Computed values

When InCuSe2 (R-3m) (on the lattice of YCuSe2) is calculated with HSE06, the average distance from each atom to its closest neighbor is 2.448 Å and the mean bond length between the In site and its 6 nearest neighbours is 2.840 Å.

We ran PBEsol on Ag1 Br4 Co1 Cu1 (I-4) (under uniaxial strain of +3% in the [110] direction, other dimensions fixed) and found that its net magnetic moment μ is 0.4 μB per atom.

When Ga1 In1 Li2 Se4 (I-4) (+3% uniaxial strain parallel to [001]) is calculated with HSE06, the computed band gap E<sub>g</sub> is 2.8 eV.

We ran r²SCAN+D3(BJ)-ATM on In1 Ti3 (Fmmm) (remark: doubtful: the average over energy may be far from the value at the Fermi level itself, and can even change the other way) and found that its mean density of states in a window of roughly ±0.4 eV centred on E<sub>F</sub> is 0.998 states/eV per atom.

When Mg6Ag2Pd (P-3m1) is calculated with MACE-MPA-0 (machine-learned potential) (remark: without LO-TO splitting), the highest optical phonon frequency at Γ is 258 cm⁻¹.

When Au1 La1 O2 (R-3m) (+0.5% (0001) biaxial strain) is calculated with PBEsol, the strain energy per atom is 0.376 meV atom⁻¹ and the average of the two in-plane principal stresses (tension taken as positive) is 0.793 GPa.

We ran evGW0@r²SCAN on SnCd2Zn2Te5 (R3m) and found that its computed band gap E<sub>g</sub> is 1.1 eV.

When S7 Se1 Ta2 W2 (P3m1) is calculated with r²SCAN+rVV10 (remark: without LO-TO splitting), the highest optical phonon frequency at Γ is 395 cm⁻¹.